DFT results

Q: What does r²SCAN+rVV10 give for the AlSr (11-20) surface (#166) (4.5 Å thick)?
A: The calculated E_gap is 0.00 eV.